Calculated properties

| Compound | Case | Theory | Shortest nonbonded B···S distance between adsorbate B and surface S [angstrom] | Maximum adsorption-induced B–Cl bond length change [angstrom] |
|---|---|---|---|---|
| BCl3 adsorbed on a free monolayer of MoS2 | coverage 0.72 per nm², intact | r2SCAN+rVV10 | 3.30 | 0.002 |